Computed values

Compound & Symmetry & Functional & Remark & Result \\
\hline
Mg2CoPtSb2 & P-4m2 & r²SCAN-L & - & density of states within about 0.4 eV of the Fermi level 0.636 states/eV per atom \\
InFeB2O6 & R-3 & HSE06 & not the ground state & lowest optical phonon at the zone centre (negative if imaginary) 181.1 cm⁻¹ \\